DFT results

formula	symmetry	case	functional	result
Mo2ReS3Se3	Cm	sheet, 2 layers	r2SCAN+D3(BJ)	mean NN distance 2.426 Å; separation of the outermost nuclei along the surface normal 9.649 Å; average interlayer spacing 6.302 Å
Mg5Se2Te3	C2/m	(100) surface, 9.2 Å film	r²SCAN	mean NN distance 2.713 Å; slab thickness between the outermost nuclei 10.11 Å; shortest nearest-neighbor distance 2.547 Å
BiSb$_{3}$Te$_{6}$	#8	two-dimensional structure, 1L	PBE+D3(BJ)	cleavage energy E$_{cl}$ 0.5 J/m^2
AgCd	-	thin (11$\bar{2}$0)-oriented layer, film thickness ~8 Å	PBEsol	a-axis length 4.673 Å; cell length b 5.202 Å; mean NN distance 2.831 Å; separation of the outermost nuclei along the surface normal 6.119 Å
Bi$_{3}$SbTe$_{6}$	#8	two-dimensional structure, 1L	LDA	electron affinity χ 4.6 eV
Y4SeSTe4	Imm2	(100) surface, 8.9 Å film	LDA	mean NN distance 2.792 Å; slab thickness between the outermost nuclei 7.375 Å; shortest nearest-neighbor distance 2.452 Å
CuRh$_{2}$Se$_{4}$	#141	neutral Se self-interstitial ($\mathrm{Se_{i}}$), cell size N$_{atoms}$ = 28	PBEsol	density of states within about 0.4 eV of the Fermi energy 0.418 states/eV per atom
Al$_{3}$As$_{2}$Sb	#44	(100)-oriented surface, t$_{film}$ = 8.3 Å	rSCAN	E$_{vac}$ − E$_{VBM}$ 5.5 eV